| Crystal | Symmetry | Functional | mh* (harmonic average over directions) [m₀] |
|---|---|---|---|
| monoclinic GaAlO3 | C2/m | DFT-PBE | 4.022 |